formula; case; functional; remark; Gibbs free energy of the product complex relative to the separated reactants at 25 °C [kJ/mol]
aqueous cleavage of the Si-N bond of SiCl(OH)2-NHSiH3 (a cluster model of nitride with leftover Cl) by H2PO4⁻; 3 additional explicit water molecules, 1 M etchant, associative mechanism; LC-ωPBE-D3(BJ)/SMD//B3LYP-D4; this method missed its lab check; -23.0
the aqueous cleavage of the Si-O bond of Si(OH)3-OPO(OH)2 (a cluster model of phosphosilicate glass) by H2F3⁻; 3 further explicit waters, etchant at 1 mol/L, associative path; LC-ωPBE-D3(BJ)/SMD//B3LYP-D4; this method missed its lab check; -33.4
the aqueous cleavage of the Si-N bond of SiF2-NH in the ring SiF2NH(SiH2NH) (a cluster model of silicon nitride) by F⁻; 3 further explicit waters, etchant at 1 mol/L, associative path; DLPNO-CCSD(T)/CBS//B3LYP-D4 plus ωB97M-V/SMD solvation; this method missed its lab check; -117.3
HO2⁻ cleavage of the Si–N bond in Si(NHSiH3)(NH2)2–NH2 (Si3N4 cluster model) in aqueous solution, without O–O bond scission; 3 additional explicit water molecules, 1 M etchant, associative mechanism; ωB97M-V/SMD//B3LYP-D4; this method missed its lab check; -22.0
Si-Si bond scission of SiH3-SiH3 by water in aqueous solution (silicon cluster model); associative pathway in pure water, 6 extra explicit H2O; LC-ωPBE-D3(BJ)/SMD//B3LYP-D4; this method missed its lab check; -46.1
the aqueous cleavage of the Si-Si bond of Si(OH)3-Si(SiH3)2GeH3 (a cluster model of SiGe) by F⁻; 3 further explicit waters, etchant at 1 mol/L, associative path; LC-ωPBE-D3(BJ)/SMD//B3LYP-D4; this method missed its lab check; -52.8
Zr-O bond breaking by H3PO4(aq) in ZrO2 modeled as a Zr(OH)3-OZr(OH)3 cluster; 3 additional explicit H₂O, etchant at 1 mol L⁻¹, path starting with binding of the new group at the metal center; r2SCAN-D4/SMD//B3LYP-D4; "this method missed its lab check; includes the metal's uptake of water; the metal may hold too few waters; forms with a further bridge, which can be much lower, were left out"; -106.9
the aqueous cleavage of the Si-C bond of SiF3-CH2NH2 (a cluster model of a low-k film, as made or after a plasma) by OH⁻; 3 further explicit waters, etchant at 1 mol/L, associative path; PBE0-D3(BJ)/SMD//B3LYP-D4; this method missed its lab check; -163.3
wet-etch step in which OH⁻(aq) cleaves the Si-Si bond of SiH3-SiH3 (cluster model of Si); 6 additional explicit water molecules, 1 M etchant, associative mechanism; r2SCAN-D4/SMD//B3LYP-D4; this method missed its lab check; -73.0
attack by two HF(aq) on the SiN_x model cluster Si(OH)3-N(SiH3)2 with rupture of the Si–N bond; associative route in 1 M pre-associated etchant with 3 extra explicit solvent waters; ωB97M-V/C-PCM//B3LYP-D4; this method missed its lab check; -19.3
breaking of the Si-N bond by HF2⁻(aq) in SiN_x modeled as the cluster Si(OH)3-NHSiH3; no further explicit solvent waters, etchant at 1 M, associative pathway; LC-ωPBE-D3(BJ)/SMD//B3LYP-D4; "this method missed its lab check; with so few waters the separated reactants lie too high, so the etchant seems too reactive"; -33.7
the aqueous cleavage of the B-O bond of B(OH)2-OPO(OH)2 (a cluster model of borophosphosilicate glass) by H3PO4; 3 further explicit waters, etchant at 1 mol/L, associative path; r2SCAN-D4/SMD//B3LYP-D4; this method missed its lab check; -14.2